the PdBeSe₂(102) surface [P4₂/mmc, No. 131] was studied in r2SCAN, where its surface energy per unit area equals 0.70 J/m².
Within r2SCAN, MgRu2Ir3 [P-6m2] is found to have a calculated density of 15.63 g cm⁻³, a formation energy ΔE_cp relative to the most competing phases of 110 meV/atom, an atomization energy per atom of 6.04 eV per atom and an electronic DOS g(E_F) of 0.71 per eV per atom.
The (100) surface of Pr4As3 [I-43d] was studied in r2SCAN+rVV10, where its surface energy per unit area equals 1.19 J/m².
WYBaRbO₆ [P4₂/mmc, No. 131] was studied in HSE06, where its theoretical energy band gap equals 3.89 eV.
Within r2SCAN+rVV10, InNaSb₄ [F222, No. 22] is found to have an enthalpy of formation of -0.18 eV per atom.
chalcopyrite BeSiN₂ (temperature: 300) was studied in r2SCAN, where its lattice contribution to the thermal conductivity at 300 K, maximized over direction (Boltzmann equation, r2SCAN functional) equals 204.77 W m⁻¹ K⁻¹, its average LTC at 300 K excluding isotope scattering, from r2SCAN Boltzmann transport calculations equals 187.19 W m⁻¹ K⁻¹, its fractional four-phonon contribution to the inverse lifetime of heat-carrying phonons at 300 K from Boltzmann transport theory at the r2SCAN level equals 2.0 %, its phonon MFP at 50% of cumulative κ_L at 300 K from the Boltzmann transport equation with r2SCAN equals 178.8 nm, its lattice thermal conductivity along the a axis at 300 K from the Boltzmann transport equation with r2SCAN equals 166.31 W m⁻¹ K⁻¹ and its κ_L along b at 300 K (r2SCAN, phonon BTE) equals 166.31 W m⁻¹ K⁻¹.
Within r2SCAN, delafossite InCuO₂ is found to have a calculated density of 6.39 g cm⁻³, a formation energy ΔE_cp relative to the most competing phases of 21 meV/atom and an atomization energy per atom of 4.32 eV per atom.
NbGe [Pnma] was studied in PBEsol, where its incompressibility equals 173 GPa.
Within r2SCAN+rVV10, Bi₃Pb₆Tl [R3̄m, No. 166] is found to have a total magnetic moment per atom of 0.00 μB/atom.
Ga₂ZnSiAs₄ [I4̄, No. 82] was studied in HSE06, where its theoretical energy band gap equals 1.37 eV.
Within r2SCAN, the BiSn₅Ir₆(112̄0) surface [P6̄2m, No. 189] is found to have a surface energy per unit area of 1.26 J/m².
Within r2SCAN, the NbScB₄(101̄2) surface [P6/mmm, No. 191] is found to have a work function of 4.09 eV.
Within r2SCAN, MgLiGeSi₂N₅ [P2₁, No. 4] is found to have a shear modulus of elasticity of 110 GPa and an E of 270 GPa.
Within r2SCAN, Hf₄BiS₃ [P6̄m2, No. 187] is found to have an enthalpy of formation of -1.22 eV per atom.
Within r2SCAN+rVV10, the Bi₂AlCs₂(210) surface [Pnma, No. 62] is found to have a surface energy per unit area of 0.24 J/m².
Within Boltzmann equation in r2SCAN+U, Bi2NiO4 [P4/ncc] (temperature: 300) is found to have a r2SCAN+U BTE lattice thermal conductivity κ_lat at 300 K, averaged over x, y and z of 6.12 W m⁻¹ K⁻¹, a smallest principal value of the lattice thermal conductivity tensor at 300 K from the Boltzmann transport equation with r²SCAN+U of 5.97 W m⁻¹ K⁻¹, a lattice thermal conductivity anisotropy κ_max/κ_min at 300 K (r2SCAN+U, BTE) of 1.08, an average phonon linewidth-to-frequency ratio at 300 K from the Boltzmann transport equation with r2SCAN+U of 1.95 % and a coherence fraction κ_C/κ_L at 300 K (r2SCAN+U, BTE) of 5.35 %.
ScZr2 [Cmcm] was studied in r2SCAN, where its shear modulus of elasticity equals 46 GPa and its E equals 116 GPa.
Nb₃Ta₅O₁₂ [R3, No. 146] was studied in HSE06, where its enthalpy of formation equals -2.50 eV per atom.
Within r2SCAN, LaCa₃O₄ [I4₁32, No. 214] is found to have an enthalpy of formation of -3.09 eV per atom.
Within r2SCAN+rVV10, SnCaSr₂Se₂S₂ [Cm, No. 8] is found to have a total magnetic moment per atom of 0.00 μB/atom.
Within HSE06, of the electrons alone, at long wavelengths, Ti₃PbO₇ [Cm, No. 8] is found to have a birefringence Δn of 0.166 and a RI of 2.280.
Within r2SCAN, Ca2Al3O6 [I-43m] (gap: HSE06, wavelength: 589, thickness: 500) is found to have a theoretical E_P at the smallest direct gap of 1.87 eV.
Within r2SCAN, Re₂NbTa₂ [I4/mmm, No. 139] is found to have a total magnetic moment per atom of 0.00 μB/atom.
SnPb₂CaTe₄ [R3̄m, No. 166] (temperature: 300) was studied in r2SCAN, where its c-axis κ_lat at 300 K from first-principles Boltzmann transport (r²SCAN) equals 0.62 W m⁻¹ K⁻¹.